Computed values

MN15-L run on TaTi5SiC3 (space group #156) finished: near-Fermi-level density of states (DOS, window half-width ≈ 0.2 eV) = 0.625 states/eV per atom
PBEsol run on ZrCoNiZn (space group F222), +1.5% biaxial strain in the (110) plane (remark: doubtful: it relaxed to a cell whose proportions differ from the given one's by over 8%) finished: near-Fermi-level density of states (DOS, window half-width ≈ 0.2 eV) = 0.717 states/eV per atom, Fermi velocity averaged over the Fermi surface = 3.312 10⁵ m/s, strain energy per atom = 1.167 meV atom⁻¹, mean in-plane stress σ∥ (positive = tensile) = 1.651 GPa